1. Zn₃Cd₅S₇Se [P3m1, #156]: DD-r2SCANH theoretical widest gap near the Fermi level 2.231 eV, theoretical gap between filled and empty levels 2.231 eV
2. Fe8Pt [I4/mmm], neutral Pt-on-Fe antisite (next to 12 Fe and 2 Pt), 27-atom cell: r²SCAN mean outward shift of the defect site's first shell of neighbours 0.027 Å, largest shift of a host atom 0.069 Å
3. BaCdO2 [Pnma], (001) surface, 11.9 Å film: HSE ionization potential 6.00 eV
4. SnHf₃Se₈ [P2/m, #10], neutral O interstitial defect, 24-atom supercell, referenced to the pure elements: HSE06+D3(BJ) (remark: doubtful: it includes the strain energy of another functional's geometry) formation energy -1.72 eV
5. SnSeS, isolated sheet: rSCAN electron affinity 5.35 eV
6. Ca2AuGa [Fm-3m], Cd substituting for Ga, 1 in 8: r²SCAN substitution energy 0.19 eV
7. Rh₃Ru [Pm3̄m, #221], neutral vacancy on the Rh sublattice, 32-atom host supercell: r²SCAN density of states within about 0.4 eV of the Fermi level 1.242 states/eV per atom
8. Al₆RhNi₂Co₂Ru [Pmm2, #25]: r²SCAN volume 12.2 Å³/atom